## (110) Sc₃CoCu₂ surface (P4/mmm, no. 123), 8.9 Å thin film
PBEsol results
average DOS within approximately ±0.2 eV of the Fermi level: 0.778 states/eV per atom
maximum spin magnetic moment on a single atom: 0.000 μB

## (11-20) SrLa₂P surface (R3m, no. 160), 6.1 Å thin film
HSE06 results
average DOS within approximately ±0.2 eV of the Fermi level: 1.029 states/eV per atom

## (001) Ag₂ClF₂ surface (Fddd, no. 70), 7.1 Å thin film
optB88-vdW results
average DOS within approximately ±0.2 eV of the Fermi level: 0.570 states/eV per atom

## Cr₄Ru (I4/m, no. 87)
r²SCAN results
lattice parameter a: 6.437 angstrom
lattice constant c: 2.856 angstrom
theoretical density: 8.673 g/cm^3
nearest-neighbor distance averaged over all atoms: 2.464 angstrom
smallest interatomic separation: 2.442 angstrom

## HfZrCr₄ (F-43m, no. 216), neutral missing hafnium atom, 24-atom supercell, referenced to the pure elements
PET-OMat-S (machine-learned potential) results
defect formation energy: 4.39 eV

## (11-20) In₂Ga₂P₃As surface (P3m1, no. 156), 10.1 Å thin film
r²SCAN results
ionisation energy: 5.35 eV

## (001) TiPd₄ surface (I4/m, no. 87), 7.7 Å thin film
mBEEF results
remark: doubtful: it includes the strain energy of another functional's geometry
γ_surf: 1.58 J/m2

## chalcopyrite ZnGeSb₂
r²SCAN results
lattice parameter a: 6.120 angstrom
lattice constant c: 12.16 angstrom

## Ga2AlAsSb2 (Cm), Ge substituting for Al, 1 in 6
TASK results
calculated largest energy gap near the Fermi level: 0.826 eV
calculated ε(lowest unoccupied) − ε(highest occupied): 0.000 eV

## EuAgP (P6₃/mmc, no. 194), bismuth-for-phosphorus substitution, on 1 of 8 sublattice sites
HSE06 results
remark: doubtful: it includes the strain energy of another functional's geometry
substitution energy: 0.88 eV

## (110) RuCuAl₂ surface (Fm-3m, no. 225), 10.5 Å thin film
PBEsol results
average DOS within approximately ±0.2 eV of the Fermi level: 0.422 states/eV per atom

## (11-20) InGa₃AsSb₃ surface (R3m, no. 160), 6.5 Å thin film
r²SCAN results
calculated Eg (direct): 0.712 eV

## Nb₂SSe₃ (P-6m2, no. 187), antimony-for-niobium substitution (site 1 of 3), on 1 of 12 sublattice sites
HSE06+D3(BJ) results
average DOS within approximately ±0.4 eV of the Fermi level: 0.552 states/eV per atom

## (100) SrPdSb surface (I4₁md, no. 109), 4.5 Å thin film
r²SCAN results
remark: doubtful
average DOS within approximately ±0.2 eV of the Fermi level: 0.509 states/eV per atom

## calcium titanate-type MgAl₂O₄, cadmium-for-magnesium substitution, on 1 of 6 sublattice sites
PBE0 results
calculated largest energy gap near the Fermi level: 7.065 eV
calculated ε(lowest unoccupied) − ε(highest occupied): 7.065 eV

## CaMnCl4 (P2/m)
r2SCAN+rVV10 results
average interlayer spacing: 5.805 angstrom

## Nb8V (C2/m)
r²SCAN results
V/N: 17.5 Å³/atom

## In₃PAs₂ (Pm, no. 6)
r²SCAN results
compression modulus: 61 GPa

## RuIr6Ni (P4/mmm), neutral Ru-on-Ni antisite, 32-atom cell, from the pure elements
PET-OMat-S (machine-learned potential) results
defect formation energy: -0.34 eV

## Ba3SrCa2Mg2 (Immm)
r²SCAN results
V/N: 46.7 Å³/atom

## Sn₅Ge₉ (Imm2, no. 44), aluminum-for-tin substitution (site 3 of 5), on 1 of 10 sublattice sites
rev-vdW-DF2 results
average DOS within approximately ±0.4 eV of the Fermi level: 0.173 states/eV per atom

## lithium niobate-type ZnGeO₃
rigid-ion Morse (force field) results
GH: 123.2 GPa
Young's modulus (Voigt–Reuss–Hill average): 314.8 GPa
C11: 419.1 GPa
C12: 155.4 GPa
C13: 140.9 GPa
C33: 413.0 GPa

## Y3Fe2B2N3 (I4/mmm), (100) surface, 3.4 Å film
vdW-DF2 results
remark: doubtful: it includes the strain energy of another functional's geometry
γ_surf: 1.82 J/m2

## Ti2NbIn (Fm-3m), (110) surface, 6.9 Å film
MS-PBEl results
remark: doubtful: it includes the strain energy of another functional's geometry
γ_surf: 1.91 J/m2